r2SCAN+rVV10 gives Ni/Ir(100), single adatom at a close-packed step (remark: functionals disagree on its spin) a shortest distance to an Ir atom at the bottom of the step of 2.46 Å, a Bader partial charge at the base of the step of 0.36 e and a magnitude of the Hirshfeld spin moment at the step's foot of 1.02 Bohr magnetons.